Simulation summary

formula & case & theory & remark & E$_{t}$ − E$_{V}$ (+2/0, o-HfO$_{2}$) [eV] & E$_{t}$ − E$_{V}$ (0/-1, o-HfO$_{2}$) [eV] \\
\hline
O-vacancy–2H complex near the interface of an orthorhombic HfO$_{2}$(100) layer on amorphous SiO$_{2}$ & depth into orthorhombic HfO$_{2}$ from interface 1: 0.7 Å & TASK & one site in one model; the same calculation in HSE06 missed its lab check & 3.91 & 5.28 \\